Simulation summary

crystal & theory & result \\
\hline
gas-phase formation of Zr(CH3O)2Cl2 and HCl from Zr(CH3O)Cl3 and CH3OH by protonolysis & ωB97X-D3(BJ) & Zr–Cl bond distance (reacting bond, first reactant) 2.34 Å; Mayer's bond order for the reacting zirconium-chlorine bond in the first-listed reactant 1.04; Hirshfeld charge of Zr in the first reactant 0.69 e; length of the reacting H–O bond in the second reactant 0.96 Å; Mayer bond index for the H-O bond that reacts in the second reactant 0.98 \\
gas-phase ligand exchange between ZrHCl3 and BH3 to form ZrH2Cl2 and BH2Cl & ωB97X-D3(BJ) & Zr–Cl bond distance (reacting bond, first reactant) 2.31 Å; Mayer's bond order for the reacting zirconium-chlorine bond in the first-listed reactant 1.11; Hirshfeld charge of Zr in the first reactant 0.64 e; length of the reacting B–H bond in the second reactant 1.20 Å; Mayer bond index for the B-H bond that reacts in the second reactant 0.98; charge on the boron centre in the second reactant by Hirshfeld partitioning 0.18 e \\